First-principles data

C on O's site near the interface of amorphous Al2O3 on β-Ga2O3(-201), interface 1, 0.8 Å deep in β-Ga₂O₃; HISS (remark: one site in one model; a metastable level in HSE06; the same calculation in HSE06 missed its lab check); transition level above valence band of β-Ga2O3 (+1/0) 2.44 eV
Ga vacancy with added H near the interface of amorphous SiO2 on β-Ga2O3(-201), interface 1, 2.5 Å deep in β-Ga₂O₃; HSE06 (remark: one site in one model; a metastable level; this method missed its lab check); transition level above valence band of β-Ga2O3 (-1/-2) 1.89 eV